[r2SCAN] MgAl2O4 spinel (Fd-3m), Mn on Al's site: QTAIM charge of the Mn atom with the defect in the +1 charge state = 2.00 e, QTAIM charge of the Mn atom with the defect in the 0 charge state = 1.80 e, QTAIM charge of the Mn atom with the defect in the -1 charge state = 1.47 e
[r2SCAN+rVV10] cubic ZnTe, Mn(Zn): QTAIM charge of the Mn atom with the defect in the 0 charge state = 0.96 e
[r2SCAN+rVV10] orthorhombic GeAsSe (Pnna, no. 52), Mn(i) (remark: this charge state isn't settled): QTAIM charge of the Mn atom with the defect in the -2 charge state = 0.95 e